Calculated properties

formula  space group  method  calculated density [g cm⁻³]  energy relative to competing phases [meV atom⁻¹]  energy of cohesion [eV atom⁻¹]  density of states at the Fermi level [per eV per atom]
tetratantalum hafnium pentacarbide  #87  r²SCAN  14.10  1  8.41  0.28